## Ag2 Ga1 In1 Se1 Te3 in P1, at a pressure of 6 GPa
rev-vdW-DF2 results
calculated band gap: 0.44 eV

## Cu1 Ga1 Ir1 Pd1 in F-43m, at a pressure of 2.5 GPa
DFT-LDA results
calculated band gap: 0.00 eV

## C16 Zr2Ni in I4/mcm
DFT (PBEsol) results
lowest optical phonon at the zone centre (negative if imaginary): 125.3 cm⁻¹

## La2Mn2O3S2 in I4/mmm
DFT (PBEsol) results
remark: not the ground state; without LO-TO splitting
highest zone-center phonon: 542 cm⁻¹

## LuSc3N4 in P-43m
PET-MAD-S 1.6+D3(BJ) (machine-learned potential) results
volume: 14.7 Å³ per atom

## Ge1 Mn1 Rh1 Ti1 in F-43m, +1.6% (001) biaxial strain
DFT (PBEsol) results
volume: 13.2 Å³ per atom

## As3 Ga2 In2 Sb1 in R3m
DFT (PBEsol) results
lowest optical phonon at the zone centre (negative if imaginary): 35.49 cm⁻¹

## As1 O4 Ta1 in Cm
HSE06 hybrid DFT results
formation energy: -2.09 eV per atom